- 4H-carborundum in P6_3mc, #186, (P_C–Cl_C) defect complex, 4H, q = 0, Cs symmetry: RPBE at r2SCAN's lattice interatomic distance d_P–Si from the defect P, averaged over 4 adjacent Si atoms 2.125 Å